Within LDA, TiW$_{2}$Cu (space group P4mm) is found to have a computed bandgap of 0.00 eV.
Al$_{3}$GaSe$_{6}$ (space group Cm) ((001) plane strained biaxially by -1.5%) was studied in HSE06, where its computed bandgap equals 2.81 eV.
Within PET-OMat-S (machine-learned potential), PbGe$_{3}$ (space group P$\bar{4}$m2) is found to have a cell volume per atom of 28.5 Å³ per atom.
Cs3ClBr2 (space group P-3m1) was studied in PBEsol, where its low-frequency dielectric constant equals 5.9.
Within r2SCAN, WSn$_{3}$S$_{4}$Se$_{4}$ (space group R3m) is found to have a cell parameter a of 7.585 Å, a unit cell dimension c of 18.21 Å, a density of 5.404 g/cm3 and an average distance from each atom to its closest neighbor of 2.539 Å.
Within PBEsol, Cs$_{2}$MoI$_{3}$Br$_{3}$ (space group P$\bar{3}$m1) ((0001) plane strained biaxially by +2%) is found to have a N(E) within ~0.4 eV of E$_{F}$ of 0.424 states/eV per atom, a degree of spin polarisation around E$_{F}$ of 91.78 %, a maximum local spin moment of 1.638 μ_B, an E$_{strained}$ − E$_{unstrained}$ of 2.763 meV atom⁻¹ and a mean biaxial stress (tension positive) of 0.581 GPa.
HfPdFeGa (space group F$\bar{4}$3m) was studied in WC (remark: not the ground state; doubtful: the run may have ended in a false, metastable or unconverged electronic or spin state), where its magnetic moment equals 0.28 μ_B/atom.
K2Au2TiTe4 (space group C222) was studied in HSE06, where its density equals 6.057 g/cm3, its average distance from each atom to its closest neighbor equals 2.903 Å, its cell parameter a equals 6.212 Å, its b equals 14.61 Å, its unit cell dimension c equals 6.224 Å and its avg. NN distance at the Ti site (4 neighbors) equals 2.613 Å.
Within PET-OMat-S (machine-learned potential), Cs$_{2}$MgCdP$_{2}$ (space group P$\bar{4}$m2) is found to have a Hill shear modulus of 15.07 GPa, an isotropic Young's modulus in the Voigt–Reuss–Hill (VRH) scheme of 36.80 GPa, a C11 of 56.17 GPa, a C12 of 8.32 GPa, a C13 of 11.33 GPa and a C33 of 30.30 GPa.
Within PBEsol, pyrite-type PtO$_{2}$ is found to have a power reflection coefficient at 589 nm of 28.89 %, a refractive index at a wavelength of 589 nm of 3.076 and a refractive index at a wavelength of 193 nm of 1.347.
KCu$_{4}$S$_{3}$ (space group P4/mmm) ((001) plane strained biaxially by +2%, remaining dimensions unchanged) was studied in r2SCAN, where its N(E) within ~0.2 eV of E$_{F}$ equals 0.522 states/eV per atom.
C$_{2}$F$_{3}$N (space group P2$_{1}$/c) (at 1.5 GPa) was studied in r2SCAN+D3(BJ), where its density equals 2.079 g/cm3, its average distance from each atom to its closest neighbor equals 1.268 Å and its average distance from the F site to its first coordination shell equals 1.329 Å.
Within SCAN, MgTlO$_{6}$Br (space group P$\bar{3}$1c) (remark: doubtful: it includes the strain energy of another functional's geometry) is found to have an energy per atom referenced to the P312 atomic arrangement of -17.73 meV atom⁻¹.
C28H32CdO9 (space group C2) (at 3 GPa) was studied in r2SCAN+rVV10 (remark: doubtful), where its harmonic mean of the directional hole effective masses equals 5.293 m₀.
Within HSE06, InAlPSb (space group P2$_{1}$/m) ((001) plane strained biaxially by +2%) is found to have a computed bandgap of 0.00 eV.
Within HSE06+D3, C$_{3}$H$_{12}$AlN (space group R3m) (at 3 GPa) is found to have a cell volume per atom of 7.8 Å³ per atom.